Crystal & Space group & Method & Result \\
\hline
Ca$_{3}$Ir$_{2}$C & #15 & r2SCAN meta-GGA & elastic constant C$_{46}$ 1.3 GPa \\
Ba$_{2}$Ag$_{3}$ZnSn$_{4}$ & #115 & r2SCAN meta-GGA & imaginary part of the dielectric constant due to interband transitions at 3 eV 11; imaginary part of the dielectric constant due to interband transitions at 5 eV 5.4 \\